Computed values

Crystal, Symmetry, System, Method, Remark, Result, experiment
YTaCu2Si4, P4mm, -, PBE, -, density of states within about 0.2 eV of the Fermi level 0.280 states/eV per atom, -
SrFeCdBi, I4/mmm, -, r2SCAN, -, density of states within about 0.2 eV of the Fermi level 0.874 states/eV per atom; largest spin moment on one atom 2.689 μB, -
BaTaO3, Pm-3m, +2% biaxial strain in the (111) plane, PBEsol, -, "density of states within about 0.2 eV of the Fermi level 0.235 states/eV per atom; energy relative to the unstrained cell 9.526 meV/atom; mean in-plane stress, positive in tension 5.872 GPa", -
NiAs-type PtSb, P63/mmc, -, LAK, -, density of states within about 0.2 eV of the Fermi level 0.429 states/eV per atom, -
Rh, Fm-3m, -, PBE+SOC, -, density of states within about 0.2 eV of the Fermi level 1.372 states/eV per atom; mean Fermi velocity 5.705 10⁵ m/s, -
AsSbSeTe2, Imm2, -, PBE, -, density of states within about 0.2 eV of the Fermi level 0.576 states/eV per atom, -
MoGeSi, I4mm, +1.5% axial strain in the [001] direction, PBEsol, -, "density of states within about 0.2 eV of the Fermi level 0.157 states/eV per atom; mean Fermi velocity 4.374 10⁵ m/s; energy relative to the unstrained cell 3.668 meV/atom; uniaxial stress, positive in tension 5.466 GPa", -
Hf4Al2CN, P-3m1, (0001) plane strained biaxially by +1.5%, PBE, -, density of states within about 0.2 eV of the Fermi level 0.346 states/eV per atom, -
SrPbNb2O6, P4/mmm, (001) plane strained biaxially by +3%, PBE, -, "density of states within about 0.2 eV of the Fermi level 0.339 states/eV per atom; energy relative to the unstrained cell 24.28 meV/atom; mean in-plane stress, positive in tension 9.162 GPa", -
Cu3PS4 (copper(I) tetrathiophosphate), Pm, -, LDA, -, density of states within about 0.2 eV of the Fermi level 0.357 states/eV per atom, -
MnRuO3, R3c, (0001) plane strained biaxially by -2%, PBE, -, "density of states within about 0.2 eV of the Fermi level 0.392 states/eV per atom; spin polarisation near the Fermi level 92.77 %; largest spin moment on one atom 2.885 μB; energy relative to the unstrained cell 4.305 meV/atom; mean in-plane stress, positive in tension -3.424 GPa", -
Pt3Fe, Pm-3m, on the lattice of Ni3Fe, r2SCAN, -, density of states within about 0.2 eV of the Fermi level 0.869 states/eV per atom; mean Fermi velocity 4.400 10⁵ m/s; spin polarisation near the Fermi level -38.55 %; largest spin moment on one atom 2.932 μB, "unstrained Pt3Fe (Cu3Au type, Pm-3m): ordered moment 3.3 μB (for Fe, 0 K, saturation moment)"
Na2NdBiSb, P4/nmm, -, PBEsol, -, density of states within about 0.2 eV of the Fermi level 1.132 states/eV per atom; spin polarisation near the Fermi level 91.10 %; largest spin moment on one atom 3.317 μB, -
GaP (gallium monophosphide), P6_3/mmc, -, MS2, -, density of states within about 0.2 eV of the Fermi level 0.347 states/eV per atom; energy relative to the R-3m structure 313.0 meV/atom, -
Li2In, Cmcm, -, PW91, -, density of states within about 0.2 eV of the Fermi level 0.284 states/eV per atom; shear modulus (Hill average) 19.16 GPa; Young's modulus (Hill average) 47.07 GPa; Poisson's ratio (Hill average) 0.228; longitudinal speed of sound in a polycrystal 3.803 km/s; transverse speed of sound in a polycrystal 2.256 km/s, -
ordered Hf0.25Zr0.25Ti0.5Si, Pmmm, -, PBEsol, -, density of states within about 0.2 eV of the Fermi level 0.552 states/eV per atom, -
simple cubic elemental bismuth, Pm-3m, -, RPBE, -, density of states within about 0.2 eV of the Fermi level 0.606 states/eV per atom, -
CaTiFe4, F-43m, keeping the CaZrFe4 lattice, PBEsol, doubtful, density of states within about 0.2 eV of the Fermi level 0.759 states/eV per atom; spin polarisation near the Fermi level 24.44 %; largest spin moment on one atom 1.851 μB, -
In2GaN2Sb, P3m1, -, LAK, doubtful, density of states within about 0.2 eV of the Fermi level 0.219 states/eV per atom, -
Fe5Ni3, Cmmm, (100) plane strained biaxially by +2.4%, PBE, -, density of states within about 0.2 eV of the Fermi level 1.167 states/eV per atom; spin polarisation near the Fermi level 15.09 %; largest spin moment on one atom 2.175 μB, -
FeNi, Pm-3m, keeping the FePd lattice, PBEsol, -, density of states within about 0.2 eV of the Fermi level 1.829 states/eV per atom; spin polarisation near the Fermi level -81.55 %; largest spin moment on one atom 3.000 μB, "unstrained Fe0.5Ni0.5 (alloy, Fm-3m): ordered moment 2.6 μB (for Fe, neutron diffraction and magnetometry)"
ordered CdSe0.5Te0.5, P4/nmm, relaxed from the Pmn2_1 phase, r²SCAN+rVV10, -, density of states within about 0.2 eV of the Fermi level 0.217 states/eV per atom; energy relative to the P4/nmm structure 0.12 meV/atom, -
Pt6PbSb, P4/mmm, "+1.5% uniaxial strain along [110], other dimensions held", PBE, -, "density of states within about 0.2 eV of the Fermi level 0.541 states/eV per atom; energy relative to the unstrained cell 2.388 meV/atom; uniaxial stress, positive in tension 2.866 GPa", -
CoCu, Pmm2, (001) plane strained biaxially by -1.5%, PBE, -, density of states within about 0.2 eV of the Fermi level 1.040 states/eV per atom; spin polarisation near the Fermi level -69.42 %; largest spin moment on one atom 1.538 μB, -
CoPtCu, P3m1, (0001) plane strained biaxially by -1.6%, PBE, -, density of states within about 0.2 eV of the Fermi level 0.885 states/eV per atom; mean Fermi velocity 3.852 10⁵ m/s; spin polarisation near the Fermi level -63.04 %; largest spin moment on one atom 1.717 μB, -
ordered TiSi0.5Ge0.5, Pmmm, shear strain of +1.12% between the [001] and [010] directions, r2SCAN, -, density of states within about 0.2 eV of the Fermi level 0.531 states/eV per atom; energy relative to the unstrained cell -0.127 meV/atom; shear stress -0.211 GPa, -
fcc nickel, -, -, PBE, -, density of states within about 0.2 eV of the Fermi level 1.708 states/eV per atom; mean Fermi velocity 2.749 10⁵ m/s; spin polarisation near the Fermi level -79.62 %; shear modulus (Hill average) 93.30 GPa; Young's modulus (Hill average) 241.7 GPa; elastic constant C11 274.1 GPa, "shear modulus 76 GPa (fcc), Young's modulus 207 GPa, C11 248.1 GPa (fcc, 298 K)"
Ag2PdSn, P4/nmm, -, PBE, -, density of states within about 0.2 eV of the Fermi level 0.357 states/eV per atom, -
Fe4Co3Mn, Cmmm, -, PBE, -, density of states within about 0.2 eV of the Fermi level 0.603 states/eV per atom; spin polarisation near the Fermi level 10.58 %; largest spin moment on one atom 2.671 μB, -
NbAl2, I4/mmm, at 6 GPa, r2SCAN, -, density of states within about 0.2 eV of the Fermi level 0.578 states/eV per atom; mean Fermi velocity 5.464 10⁵ m/s, -
GeV2Te4, I-4m2, on the lattice of GeSb2Te4, PBEsol, -, density of states within about 0.2 eV of the Fermi level 0.814 states/eV per atom; spin polarisation near the Fermi level 98.09 %; largest spin moment on one atom 2.247 μB, -
NbNiCu2, F-43m, -, r2SCAN, -, density of states within about 0.2 eV of the Fermi level 0.876 states/eV per atom; mean Fermi velocity 2.670 10⁵ m/s, -